Task: estimate the DFT-LDA result for Au2MgS4 (I41/a, No. 88) (remark: doubtful: it includes the strain energy of another functional's geometry).
Answer: energy of formation -0.53 eV per atom

Q: What does MS0 give for ScFrTe2 (P63/mmc, No. 194)?
A: The energy of formation is -1.33 eV per atom.

Task: estimate the PBEsol+D3(BJ) result for Mg2CdZnO4 (P3m1).
Answer: energy of formation -2.00 eV per atom

Task: estimate the PET-OMAD-S+D3(BJ) (machine-learned potential) result for K4Br3Cl (Imm2, No. 44).
Answer: energy of formation -1.92 eV per atom

Q: What does LAK give for LiTlInNbTe4 (I222) (remark: doubtful: it includes the strain energy of another functional's geometry)?
A: The energy of formation is -0.48 eV per atom.

Q: What does GGA-PBEsol give for In2RhZn (P4/mmm, No. 123)?
A: The energy of formation is -0.09 eV per atom.

Q: What does revTPSS give for SrLi2Na2P2 (R-3m, No. 166) (remark: doubtful: it includes the strain energy of another functional's geometry)?
A: The energy of formation is -0.74 eV per atom.

Q: What does OFR2 give for InHfTe2 (R-3m, No. 166) (remark: doubtful: it includes the strain energy of another functional's geometry)?
A: The energy of formation is -0.55 eV per atom.

Q: What does GGA-PBEsol give for Cs2Na2PoTe (Imma)?
A: The energy of formation is -0.96 eV per atom.

Q: What does GGA-PBEsol give for CdZn3S2Se2 (P3m1)?
A: The energy of formation is -0.69 eV per atom.

Task: estimate the DFT-LDA result for Zn2YSrSi2 (P-3m1, No. 164).
Answer: energy of formation -0.59 eV per atom

Task: estimate the PET-OMat-S (machine-learned potential) result for AgAlC4N4 (P-43m).
Answer: energy of formation 0.19 eV per atom